compound; symmetry; case; theory; cell volume per atom [Å³/atom]
TiIrCu4; F-43m; -; r2SCAN meta-GGA; 12.4
CsMg4PAs2; P4/mmm; biaxially strained by -2% in the (100) plane; r2SCAN+SOC; 25.5